First-principles data

| formula | symmetry | case | method | remark | result |
|---|---|---|---|---|---|
| zirconium manganese oxide (ZrMn2O6) | P-31m, trigonal | at 5 GPa | PBEsol | not the ground state | volume 10.0 Å³ per atom |
| hafnium titanium tungsten carbide (HfTiWC2) | R3m, rhombohedral | - | PBEsol | - | calculated band gap 0.00 eV |